Simulation summary

Q: What does r²SCAN+rVV10 give for C6H6AgN3O5 [No. 2]?
A: The n(Ag 4d) per atom summed over filled states is 9.8, the occupied Ag 4d band centre relative to the VBM is -1.74 eV, the n(C 2p) per atom summed over filled states is 2.3, the occupied C 2p band centre relative to the VBM is -5.71 eV, the n(O 2p) per atom summed over filled states is 4.6 and the occupied O 2p band centre relative to the VBM is -3.94 eV.